ordered Ge1.5Si1.5N4 (R-3m) | DFT-PBE | density: 5.269 g/cm^3 | mean nearest-neighbour distance: 1.849 Å | a: 5.695 Å | c-axis length: 13.94 Å | average of the 6 shortest interatomic distances from the Ge site: 1.993 Å
Ga2AlSb3 (Imm2) | DFT-PBE | Voigt–Reuss–Hill shear modulus: 29.20 GPa | modulus of elasticity (Hill average): 72.40 GPa
Hg2TeS (P4/mmm) | rSCAN | near-Fermi-level density of states (DOS, window half-width ≈ 0.2 eV): 0.412 states/eV per atom | mean Fermi speed: 6.412 10⁵ m/s
TiSnTe (titanium tin telluride) (P3m1) | MACE-MPA-0 (machine-learned potential) (remark: without LO-TO splitting) | highest Γ-point phonon frequency: 255 cm-1
MoS2, sheet | GLLB-SC | calculated minimum direct energy gap: 2.284 eV
Ga5InN6 (gallium indium nitride) (P3m1), +0.5% equibiaxial strain in (0001) | r2SCAN+rVV10 | volume: 12.0 Å3/atom
hexagonal WSi2 (P6222) | DFT-HSE06 | calculated Eg: 0.50 eV [experimental value: WSi2 (hexagonal, P6222): band gap 0.4 eV (film, thermal gap from intrinsic region above 800 K, metastable phase, sheet resistivity vs temperature)]
Ba2YFe4O8 (barium yttrium iron oxide) (Cmmm) | DFT-r2SCAN | magnetic moment: 0.07 μB per atom